WFeCoSi in F-43m, No. 216; DFT (PBEsol); density of states N(E) averaged over approximately EF ± 0.2 eV: 1.019 states/eV per atom; ⟨vF⟩: 2.336 10⁵ m/s; spin polarization ratio near the Fermi energy: -24.98 %; polycrystalline shear modulus in the Voigt-Reuss-Hill approximation: 62.69 GPa; modulus of elasticity (Hill average): 174.6 GPa; C11: 304.8 GPa
Cr4SeS7 in Cm; rVV10 (remark: doubtful: the gap is so narrow that the bands may be inverted); electron band mass: 1.34 m_0
NaLi₃Cl₂I₂ in C2, No. 5; DFT (PBEsol); heat of formation: -1.59 eV atom⁻¹
Ag₃TeO₄F in P-43m, No. 215; rSCAN; heat of formation: -0.71 eV atom⁻¹
Z-phase TaCrN, under biaxial strain of -0.5% in the (100) plane; HISS; wavenumber of the lowest-lying optical phonon at the Brillouin zone centre (negative if imaginary): 119.1 cm^-1
LaYBi₂ in C2/m, No. 12; DFT (r2SCAN); theoretical VBM–CBM gap: 0.00 eV
dreyerite (bismuth vanadate); PBE0; wavenumber of the lowest-lying optical phonon at the Brillouin zone centre (negative if imaginary): 57.54 cm^-1
ordered GaSe₀.₅S₀.₅ in P1, No. 1; r2SCAN+rVV10 (remark: doubtful: it includes the strain energy of another functional's geometry); heat of formation: -0.74 eV atom⁻¹